[LAK with a full core hole on r2SCAN geometries] non-crystalline InGaZnO₄, O atom (neighbours Ga at 1.85 Å (which has 4 O), Ga at 1.98 Å (5 O), In at 2.25 Å (5 O); 2.39 Å from the defect) at an O vacancy (charge +2; the missing O was bonded to 2 Ga and 1 Zn; nearest metals Zn at 2.1 Å, Ga at 2.4 Å, Zn at 2.9 Å, Ga at 2.9 Å and In at 3.1 Å) (remark: such values missed their lab check; a learned potential made the glass): change in oxygen K-edge X-ray absorption onset energy from that of the same atom without the defect = -0.11 eV, O K-edge XANES centroid shift (same atom, with defect minus without) = -0.67 eV